Calculated properties

- Li1 S3 Se1 Te1 Y3 in P-6: DFT (PBEsol) (remark: doubtful) m_e* 0.57 mₑ